DFT results

DFT-PBE gives CdMgZn2S2Se2 (P2) an electron effective mass of 0.15 electron masses.
DFT-r2SCAN predicts that Cu substituting for Co (site 1 of 2) in IrCo2NiSi4 (Pm) (1 in 8) (remark: doubtful: it includes the strain energy of another functional's geometry) has a substitution energy of 0.94 eV.
DFT-PBEsol predicts that Ni<sub>2</sub>GaSb(100) surface (Pmn2<sub>1</sub>) (3.7 Å film) has a density of states within about 0.2 eV of the Fermi level of 0.708 states/eV per atom.
DFT-PBE gives W<sub>3</sub>AlMo<sub>2</sub>N<sub>6</sub> (Cm) a density of states within about 0.4 eV of the Fermi level of 0.322 states/eV per atom.
DFT-r2SCAN gives Hf substituting for Ta in Ta (Im-3m) (6.25% Hf) a density of states within about 0.4 eV of the Fermi level of 1.268 states/eV per atom.
DFT-r2SCAN gives neutral antisite Nb on the Sb sublattice (NbSb) in Nb<sub>6</sub>BiSb (Pm-3) (32-atom cell, from the pure elements) a formation energy of 1.48 eV.
r2SCAN0 gives tungsten trioxide (Cmmm) (under +0.75% of biaxial strain in the (110) plane) a calculated widest gap near the Fermi level of 2.384 eV and a calculated gap between filled and empty levels of 2.384 eV. When unstrained WO3 (P21/c) is measured, the band gap is 2.8 eV (approximate).
DFT-r2SCAN gives a Si dopant on an As site (SiAs) in Nb<sub>2</sub>AsP (Imm2) (1 in 9) (remark: doubtful) a substitution energy of 1.00 eV.
DFT-PBEsol predicts that Li<sub>3</sub>AlGa<sub>2</sub>O<sub>6</sub> (C2/m) has an electron effective mass of 0.24 electron masses.
DFT (LDA) gives the (001) surface of fcc La (Fm-3m) (15.4 Å film) (remark: doubtful) a density of states within about 0.2 eV of the Fermi level of 1.664 states/eV per atom.
DFT (LDA) gives a neutral interstitial H atom (H<sub>i</sub>) in Al<sub>8</sub>As<sub>7</sub>Sb (Pm) (32-atom cell) (remark: doubtful) a net spin moment of the cell of 0.007 μB and a largest spin moment on one atom of 0.001 μB.
r2SCAN+D3(BJ) predicts that a two-dimensional (2D) nanosheet of WMoS<sub>3</sub>Se (Cm) (1 layer) has a mean distance to the nearest neighbour of 2.420 Å, a height between the outermost atoms of 3.268 Å, a lattice constant a of 3.206 Å and a lattice constant b of 5.547 Å.